crystal	symmetry	system	functional	remark	result	experiment
Ca1 In4 La1	Imm2	-3% strain along [100], no Poisson relaxation	DFT-r2SCAN	-	calculated bandgap 0.00 eV	-
Ba3 P2	P-3m1	-	BEEF-vdW	-	ΔHf -1.04 eV/atom	Ba3 P2 (phase not stated): formation enthalpy = -118 kcal/mol, or -1.023 eV/atom (298 K)
Ag1 Ca1 La1 Se1 Te2	Cmcm	-	DFT-HSE06	without LO-TO splitting	top zone-centre optical mode 161 cm⁻¹	-
MoPt2	Immm	-1% uniaxial strain along [010]	PET-OMAD-S (machine-learned potential)	-	min. optical phonon freq. at Γ (imag. as negative) 109.5 cm⁻¹	-
Cd4 Sn1 Te5	R-3m	-	BLYP	doubtful: it includes the strain energy of another functional's geometry	ΔHf -0.24 eV/atom	-
Se1 Te1 Y2	R3m	-1.5% [11-20] uniaxial strain	BEEF-vdW	-	density of states within about 0.2 eV of the Fermi energy 0.218 states/eV per atom; E_strain 1.511 meV/atom; σ (uniaxial, tension positive) -1.152 GPa	-
Pd3 Si3 Ti2 Zr1	P3m1	-	PET-OMat-S (machine-learned potential)	-	K0 142 GPa	-
MnAg3S4	I-42m	-	WC	-	net magnetization 0.25 Bohr magnetons per atom	-
PdAu2Zn2	R-3m	at 1.5 GPa	SevenNet-0 (machine-learned potential)	without LO-TO splitting	top zone-centre optical mode 149 cm⁻¹	-
kotulskite (PdTe)	P63/mmc	-	DFT-HSE06	-	min. optical phonon freq. at Γ (imag. as negative) 77.64 cm⁻¹	-
PdS2Cl6	P-1	at 2 GPa	rVV10	doubtful: it relaxed to a cell whose proportions differ from the given one's by over 8%	cell volume per atom 23.0 Å3/atom	-
AlGeO3	P-31m	-	PET-MAD-S 1.6 (machine-learned potential)	-	cell volume per atom 11.7 Å3/atom	-
Li1 Te2 Y1	P4/mmm	-	PET-OMat-S (machine-learned potential)	-	G_Hill 24.27 GPa; VRH-averaged elastic modulus E 61.35 GPa; elastic tensor component C11 69.33 GPa; elastic tensor component C12 28.61 GPa; elastic tensor component C13 19.74 GPa; elastic tensor component C33 121.9 GPa	-
Ba2 Ir1 O6 Zn1	Fm-3m	at 3 GPa	DFT-r2SCAN	not the ground state; doubtful: two programs disagree under PBEsol	net magnetization 0.30 Bohr magnetons per atom	-
Co3 Mn4 Pd1	Im-3m	-	DFT-PBEsol	-	K0 197 GPa	-
Al1 In1 O6 W1	P-31c	(0001) biaxial strain, ε = +1%	SCAN+rVV10	-	cell volume per atom 11.0 Å3/atom	-
Mo1 Pt2 W1	Cmmm	-	DFT-PBEsol	without LO-TO splitting	top zone-centre optical mode 196 cm⁻¹	-
BaAg2F8	I422	-	MS0	doubtful	CBM effective mass 4.39 m0	-
C2 Ti1 V2	Immm	-	SevenNet-l3i5 (machine-learned potential)	-	ΔHf -0.70 eV/atom	-
Al1 Cu1 Pt1 Ru1	F-43m	-	DFT (LDA)	-	density of states within about 0.2 eV of the Fermi energy 0.929 states/eV per atom; Fermi velocity averaged over the Fermi surface 3.340 10⁵ m/s	-
Au1 O1 Sc1 Se1	Cmme	-	MACE-MPA-0 (machine-learned potential)	-	G_Hill 32.77 GPa; VRH-averaged elastic modulus E 84.92 GPa; Poisson's ratio νH in the Hill approximation 0.296; longitudinal wave velocity of the polycrystalline aggregate 3.747 km/s; polycrystalline transverse sound velocity 2.019 km/s; Debye temperature from elastic wave velocities 259.0 K	-
Mg2 Pb2 S5 Sn1	R3m	-	DFT-HSE06	-	calculated bandgap 0.70 eV	-
Al3 In2 P5	I-4m2	at 3 GPa	DFT-r2SCAN	-	min. optical phonon freq. at Γ (imag. as negative) 58.02 cm⁻¹	-
O1 Sr1	Pm-3m	-	RPA@r²SCAN	-	E − E_rocksalt 384.5 meV/atom	-